{"compound": "(111) Ti3Sb surface", "space_group": "Pm-3m, cubic", "system": "11.8 Å slab", "method": "DFT-PBEsol", "surface energy [J m-2]": 1.5}